DFT results

BaSnHf2O6 (Pmm2) / GW (G₀W₀@PBE) / calculated Eg^dir: 4.688 eV
CH3F (P21/c), at 4 GPa / LDA (remark: doubtful: the cells may differ in a second way, such as a distortion that only some of them made, so their differences needn't come from the stated change) / calculated Eg^dir: 6.529 eV